DFT results

r2SCAN+rVV10 predicts that perovskite-type BaTiO3 in which tin replaces 1 of the titanium atoms in 8 formula units (R3m symmetry, under stress-free conditions) (remark: not checked against measurements) has a share of O in the valence band edge of 0.99, a share of Ti in the conduction band edge of 0.88 and a share of O in the conduction band edge of 0.10.
rev-vdW-DF2//r2SCAN+rVV10 predicts that H2 adsorbed on a full inhibitor layer of butanal (bound by butanal → C4H7O* + ½ H2; 4.0 per nm²) on clean W(110) surface (in-plane cell area 1.48 nm²) (remark: r2SCAN+rVV10 missed its lab check on layers' densities and losses) has a molecular adsorption energy (negative if bound) of -0.05 eV.
r2SCAN (VASP) gives Te_As at the ISF on the (111) plane in GaAs (space group F-43m, No. 216) (net charge +1 e) a Bader charge of Te (on the site nearest the fault plane) of -0.5 e, a shortest Te-Ga distance (on the site nearest the fault plane) of 2.689 Å, a displacement of Te off its site (on the site nearest the fault plane) of 0.00 Å, a Bader charge of Te (far from the fault) of -0.5 e, a shortest Te-Ga distance (far from the fault) of 2.685 Å and a displacement of Te off its site (far from the fault) of 0.00 Å.
B2GP-PLYP-D3(BJ)//ωB97X-D3(BJ) predicts that the dissociative attachment process e + ReO3Cl → O⁻ + ReO2Cl in the gas phase (remark: not checked against measurements) has a thermochemical threshold energy at 0 K of 4.78 eV.
r2SCAN+rVV10 gives (Sc, Ta) co-doped monoclinic Hf0.5Zr0.5O2 (P21/c) with 3.12% Sc and 3.12% Ta on the cation sites (relaxed lattice parameters and positions (zero stress), one Hf15Zr15ScTaO64 SQS, no configurational averaging) a density of 7.964 g/cm³ and an effective polar phonon frequency of 348 cm-1.
RPBE predicts that Mo segregant at the Σ11 (113)[1-10] STGB in fcc Rh (solute coverage of one atom per 0.84 nm²) (remark: only its sign in r2SCAN was checked against measurements) has a Rice-Wang change in the work of separation per solute atom (negative if embrittling) (solute at its most stable site on either fracture surface) of -0.06 eV.
DFT-LDA gives bilayer α-In2Se3 with AcBbA BcCaB stacking (tetrahedral sides facing each other) (under 2 GPa of vertical compressive stress, atomic planes lettered upward, capitals mark anions) (remark: not checked against measurements; a layer's own planes slip at some shifts, so it may keep its form only by symmetry) an interlayer spacing between the facing atomic planes of 2.637 Å, an electrostatic potential step (vacuum above minus below) of -20.5 mV, an interlayer shear mode of rigid layers of 18.7 cm-1, an interlayer breathing mode of rigid layers of 32.5 cm-1 and a mean electrostatic potential at the upper layer's atoms minus the lower's of -21.8 mV.
CCSD(T)//ωB97X-D3(BJ) gives the reaction RhCl(CO)(g) + e⁻ → RhCl⁻(g) + CO⁺(g) + e⁻ (remark: not checked against measurements; a ground state's spin is unsure) a thermochemical threshold energy at 0 K of 14.36 eV.
r²SCAN gives an O atom (bonded to 1 In, 1 Ga and 1 Zn; 3.22 Å from the defect) at an O vacancy holding one H (charge -1; as H on metal; the missing O was bonded to 3 In; nearest metals In at 1.9 Å, In at 2.0 Å, In at 2.2 Å, Zn at 3.0 Å and In at 3.1 Å) in amorphous InGaZnO4 (remark: not checked against measurements; a learned potential made the glass; it may ionize in a larger cell; metals trap two of the electrons, and in HSE06 such forms are almost never as stable as charge +1; without the cell's charged background, about 0.2 eV higher per unit of positive charge; with the core hole its sign may differ) an initial-state O 1s binding-energy shift (relative to its element's mean in the defect-free film) of -0.02 eV and an initial-state O 1s binding-energy shift (relative to the same atom without the defect) of -0.02 eV.
RPBE gives O atom migration along the coincidence-matched Cu(111)/TiN(111) heterointerface with N-terminated TiN (coincidence-site match of 4:3 surface cells, θ = 30°, TiN strain -2.4%, -2.4%) (remark: the same calculation in r2SCAN missed its lab check; an idealized interface) an activation energy including any defect formation (along [-101]) of 0.69 eV, an activation energy including any defect formation (along [1-21]) of 0.69 eV, an activation energy in the easiest direction minus the bulk's of 0.23 eV and an activation energy in the easiest direction minus the bulk's, plus the segregation energy of -0.24 eV.
HSE gives Ge replacing Si in beta-Si3N4 (space group P63/m, No. 176) (neutral charge state) a distance from Ge to N (the 4 nearest N) of 1.83 Å and a stretching force constant between Ge and N (the 4 nearest N) of 17.1 eV/Å².
r2SCAN+rVV10 on r2SCAN geometries gives an extra Li atom in amorphous Al3O3N (Fermi level at mid-gap) (remark: not checked against measurements; a learned potential made the glass) a most stable charge state of 1 e.
DD-r2SCAN + one-dimensional multiphonon theory with HSE06 coupling gives the complex formed by Zn on a lattice site and Fe at an interstitial site in diamond cubic Si (spin magnetic moments of 4 and 3 μB in charge states 0 and -1, respectively) (remark: from an extrapolated curve; other routes probably dominate; such values missed their lab check badly, and real capture can be far faster) a direct multiphonon capture cross-section at 300 K (electron capture at charge 0) of 7.1e-19 cm².
r2SCAN+rVV10 predicts that tetragonal (P42/nmc) Hf0.5Zr0.5O2:Bi with Bi at a cation-site fraction of 12.5% and compensating V_O at an O-site fraction of 3.12% (relaxed lattice parameters and positions (zero stress), one Hf14Zr14Bi4O62 SQS, no configurational averaging) (remark: the tetragonal cell is distorted, and is tetragonal only on average) has an effective coordination number of Bi of 5.6, a mean bond length of Bi of 2.295 Å, an effective coordination number of Hf of 6.4, a mean bond length of Hf of 2.125 Å, an effective coordination number of Zr of 6.6 and a mean bond length of Zr of 2.153 Å.
PBE0-D3(BJ)/SMD//B3LYP-D4 gives Ge-H bond cleavage in GeH(SiH3)F-H (SiGe cluster model) by aqueous OH⁻ (microsolvated by 3 extra waters, 1 mol/L etchant, associative route) (remark: this method missed its lab check; no saddle was found, so a constrained structure stands in for it; in ωB97M-V/SMD it lies below a neighboring minimum, so is no barrier from that side) a Gibbs energy of the second transition state relative to the separated reactants (Ge-H breaks, 25 °C) of 83.0 kJ/mol.
transition-state theory on rev-vdW-DF2//r2SCAN+rVV10 gives WCl5 adsorbed on a full inhibitor layer of aniline (bound by aniline → C6H6N* + ½ H2; 4.5 per nm²) on clean TiN(100) surface (in-plane cell area 1.78 nm²) (remark: not checked against measurements; its electronic state is in doubt; the adsorbed precursor is ionized, so this holds only at about one per cell; with estimated vibrations) a Arrhenius activation energy of molecular desorption (400 °C) of 0.54 eV, a log10 of the rate constant of molecular desorption in s⁻¹ (250 °C) of 11.7 and a log10 of the rate constant of molecular desorption in s⁻¹ (400 °C) of 12.9.
When Al3Li (Pm-3m) is measured, a = 4.01 Å (δ' (L1_2), precipitate in Al-Li alloys). RPBE gives delta′-Al3Li a lattice constant a of 4.0551 Å.
HSE gives Y replacing Cu in cuprite (Cu2O) (chemical potentials referenced to the elemental phases) (remark: a hybrid suits this metal reservoir poorly; not checked against measurements) a formation energy with Fermi level in mid gap of -2.57 eV, a most stable charge with Fermi level in mid gap of 2 e, a formation energy with Fermi level at valence band top (charge +2) of -4.61 eV and a formation energy with Fermi level at valence band top (charge +1) of -3.35 eV.
HSE06 on r2SCAN geometries gives a metal with a share of the trapped electrons at an O vacancy holding one H (charge -1; with two electrons trapped on metals) in amorphous InGaO_x (In/Ga = 3/1) (remark: such values missed their lab check, which had only other elements; a learned potential made the glass; most sites may ionize in a larger cell; some sites include a lasting rearrangement of the glass; most sites are probably less stable than at charge +1) a size of the quadrupole coupling C_Q of ¹¹⁵In (mean over 11 sites where that is In) of 317 MHz, a size of the quadrupole coupling C_Q of ¹¹⁵In (lowest of 11 sites where that is In) of 158 MHz, a size of the quadrupole coupling C_Q of ¹¹⁵In (highest of 11 sites where that is In) of 524 MHz and a scatter (1σ) of the size of the quadrupole coupling C_Q of ¹¹⁵In (over 11 sites where that is In) of 113 MHz.
HSE06 ΔSCF on r2SCAN geometries predicts that the complex formed by Cl replacing C and F at an interstitial site in 4H-SiC (space group P63mc, No. 186) (4H polytype, charge +2, on the C site with 4 Si at 1.89 Å, atom: Si with 1 F at 1.83 Å, 3 C at 1.85 to 1.86 Å and 1 Cl at 2.49 Å, 1.8 Å from the defect) (remark: such values missed their lab check; the frozen core may make Si's shifts 10 to 20% too large) has a core-level Si 2p binding-energy shift (relative to the same site in the perfect crystal) of 1.96 eV and a core-level Si 2p binding-energy shift (relative to the mean over Si's sites in the perfect crystal) of 1.98 eV.
harmonic transition-state theory on rev-vdW-DF2 gives the reaction SiC* → C* + Si* on Si-terminated NbSi2(10-12) (remark: this method missed its lab check on barriers) a log10 of the forward rate constant in s⁻¹ (200 °C) of -1.1, a log10 of the forward rate constant in s⁻¹ (300 °C) of 1.4, a log10 of the forward rate constant in s⁻¹ (400 °C) of 3.1 and a log10 of the backward rate constant in s⁻¹ (300 °C, per site at unit coverages) of 8.9.
rev-vdW-DF2 gives Mo_5 on the α-cristobalite SiO2(101) surface, surface F concentration 4.9 nm⁻² (best structure from the search, no reaction with the substrate) (remark: the same calculation in r2SCAN+rVV10 missed its lab check; rests on an intact structure that is metastable against reacting with the surface; a cluster changed between flat and heaped in this method; the flat form may be barely stable, or a saddle; its magnetic state differs between methods) a binding energy per atom against isolated adatoms (positive if bound) of 3.45 eV, an energy to detach one atom as an isolated adatom of 4.68 eV, an energy per atom relative to the bulk metal of 3.11 eV, a binding energy per atom against free atoms (positive if bound) of 3.65 eV and an energy to split into adsorbed clusters of 3 and 2 atoms of 5.24 eV.
rev-vdW-DF2 predicts that Ga substituting for one Zr atom at a depth of 1.1 Å in Si-terminated ZrSi2(021) (axes c < a < b, Ga relaxes off the site) (remark: this method missed its lab check on pure metals) has a substitution energy (Ga taken from gaseous GaH3 minus 3/2 H2, Zr returned to solid Zr) of 1.25 eV.
r2SCAN+rVV10+SOC gives a single-atom Bi adsorbate on free-standing penta-PdSe2 monolayer (remark: such values missed their lab check) a transition level above valence band (+1/0) of 0.18 eV, a transition level below conduction band (+1/0) of 1.42 eV, a transition level relative to the vacuum level (+1/0) of -5.42 eV, a transition level above valence band (0/-1) of 1.41 eV, a transition level below conduction band (0/-1) of 0.19 eV and a transition level relative to the vacuum level (0/-1) of -4.20 eV.